Compound  Case  Theory  Remark  Result
ligand-loss step on Al/Rh-terminated RhAl(110) (Rh(CH3CH(CH2)CH3)(PF3)2* → Rh(PF3)2* + CH3CH(CH2)CH3*)  -  harmonic transition-state theory on rev-vdW-DF2  this method missed its lab check on barriers  lg(k_fwd/s⁻¹) at 200 °C 7.9; lg(k_fwd/s⁻¹) at 300 °C 8.8; lg(k_fwd/s⁻¹) at 400 °C 9.4; base-10 logarithm of the per-site reverse rate constant in s⁻¹ at 300 °C and unit coverages 4.3
aqueous cleavage of the Ga-O bond of Ga(OH)2(H2O)-OZn(OH)(H2O)2 (a cluster model of an oxide of In, Ga, Zn or Sn, such as IGZO or ITO) by oxalic acid  3 added explicit waters, c(etchant) = 1 mol/L, via initial addition of the new group to the metal  B3LYP-D4/C-PCM  this method missed its lab check; rough, as its top isn't a saddle; the metal has fewer neighbors than in many solids, so may react far more easily than its film; the metal may hold too few waters; ωB97M-V's barriers on metals are below measured ones; forms with a further bridge, which can be much lower, were left out  Gibbs energy change at 25 °C on going from the structure at the foot of the ωB97M-V barrier to the one at its top 38.5 kJ/mol
the gas-phase dissociative ionization e⁻ + C6F5 → C6F4⁺ (SMILES Fc1c#cc(F)c(F)c1F) + F + 2 e⁻  parent molecule: pentafluorophenyl radical  r²SCAN-D4//ωB97X-D3(BJ)  not checked against measurements  E_th (thermochemical, 0 K) 13.69 eV
CO adsorbate on γ-phase TiAl(110) with Al termination  -  detailed balance with unit sticking on optB88-vdW//rev-vdW-DF2  the same calculation in rev-vdW-DF2 missed its lab check on binding energies  common logarithm of the desorption rate coefficient k_des in s⁻¹ at 200 °C 0.2; common logarithm of the desorption rate coefficient k_des in s⁻¹ at 300 °C 3.0; common logarithm of the desorption rate coefficient k_des in s⁻¹ at 400 °C 5.0
Mo(110) with half a monolayer of O adsorbed at three-fold hollows in a (2×1) pattern  F atom (in F5W; bonded to W, and to Mo of the surface; one of 2 alike) of the adsorbed product of the step WF6 → WF5* + F*, surface coverage 0.89 nm⁻²  RPBE ΔSCF on r²SCAN+rVV10 geometries  not checked against measurements; the product may have lower forms  BE(F 1s) + Φ(adsorbate-free surface) − BE(F 1s, F bonded to W in WF6 gas) -3.91 eV
InSb-I  Y at the In position, best-case growth conditions for incorporation, μ_Y = -2.82 eV and μ_In = -0.41 eV with the elemental standard states as zero  r²SCAN+rVV10 with HSE06 band edges  an unsure finite-size correction; not checked against measurements  energy of formation for net charge 0 with the electron chemical potential at the VBM 1.74 eV; E_form (E_F at midgap) 1.74 eV
amorphous InGaZnO4 (cooled at 270 K/ps)  Ga atom (bonded to 4 O; 3.28 Å from the defect) at interstitial H (charge -1; as a hydroxyl; nearest metals Ga at 2.4 Å, In at 2.6 Å, In at 2.6 Å, Zn at 3.0 Å and Ga at 3.2 Å)  HSE06 on r²SCAN geometries  such values missed their lab check; a learned potential made the glass; it may ionize in a larger cell; metals trap two of the electrons, and in HSE06 such forms are almost never as stable as charge +1; includes a lasting rearrangement of the glass  quadrupole interaction constant C_Q of the ⁷¹Ga nucleus 29.6 MHz
In-Ga-Zn oxide (amorphous, 2:1:1 metal atomic ratio)  In atom (bonded to 6 O at 2.10 to 2.45 Å), pristine, quenched model 6  HSE06 on r²SCAN geometries  such values missed their lab check, which had only other elements; a learned potential made the glass  ¹¹⁵In NQCC (C_Q) -198 MHz
gas-phase reaction Co(EtCp)2 → Co + [CH3][CH2][C]1[CH][CH][CH][CH]1[CH]1[CH][CH][CH][C]1[CH2][CH3]  -  RPBE//PBE0-D3(BJ)  not checked against measurements; a ground state's spin is unsure  reaction enthalpy at 298 K 430.1 kJ/mol
rock-salt MgO with 2 Be for Mg in 16 formula units  one quasi-random cell, stress-free, space group Cm  DD-PBE0 on r²SCAN+rVV10 geometries  not checked against measurements  computed band-gap energy 7.84 eV
Si at the coincidence interface of Mo(110) with Ru(0001)  one solute atom per 1.05 nm², matched at 15:16 surface cells, rotated by 24.7°, Ru strained by 3% and 0.9%  RPBE  the same calculation in r2SCAN missed its lab check; an idealized interface, with no sites tried inside the Ru  ΔW_sep per solute atom (Rice-Wang), solute on the Ru fracture surface, negative for embrittlement 0.02 eV
gaseous SbH2Ph  -  PBE0-D3(BJ)  -  Sb-L bond length (L bound through H) 1.712 Å; Sb-L bond length (L bound through C) 2.146 Å; central Sb atomic charge from intrinsic atomic orbitals 0.42 e; Bader charge of the central Sb atom 1.03 e
In-Ga-Zn oxide (amorphous, 3:2:1 metal atomic ratio)  O atom (neighbours Ga at 1.83 Å (which has 4 O), Ga at 1.85 Å (4 O), Ga at 1.95 Å (5 O); 2.42 Å from the defect) at an O vacancy holding one H (charge +1; as H on metal; the missing O was bonded to 2 In and 2 Ga; nearest metals In at 2.0 Å, Ga at 2.3 Å, In at 2.3 Å, Ga at 2.4 Å and In at 2.9 Å)  LAK ΔSCF on r²SCAN geometries  not checked against measurements; a learned potential made the glass; without the cell's charged background, about 0.2 eV higher per unit of positive charge  O 1s core-level shift (CLS) from the mean O binding energy in the pristine film 1.18 eV
wurtzite-structure GaN containing 4.17 at.% calcium and 4.17 at.% silicon relative to total cations  fully relaxed, one Ga44Ca2Si2N48 SQS, uniform switching through the layered hexagonal (P6_3/mmc) structure  r2SCAN  not checked against measurements  transition-state energy for polarization switching, relative to the initial polar state 478.7 meV per formula unit; energy difference between the reversed and initial states at fixed dopant positions 1.8 meV per formula unit; spontaneous polarization P_s (half the switched charge along c) 132.5 μC/cm²
replacement of H2O in [PdCl2(H2O)2] by Cl⁻ to form [PdCl3(H2O)]⁻ in aqueous solution  -  PBE0-D3(BJ)/SMD//B3LYP-D4 with 12 explicit outer waters  the same calculation in ωB97M-V/SMD missed its lab check; the method's mean absolute error on like measurements is 2.2 log units  common logarithm of the equilibrium binding constant at 25 °C 1.8
bare TiN(100)  reaction MoCp2H2 → C10H11Mo* + H* (by C-H scission, with the H going to the surface's N; MoCp2H2 = bis(cyclopentadienyl)dihydridomolybdenum), 1.16 nm² cell  r²SCAN+rVV10  this method missed its lab check on barriers; a higher saddle may lie on the way; crowded by its periodic images; the adsorbed molecule has a nearly broken bond  activation barrier from the adsorbed state 1.27 eV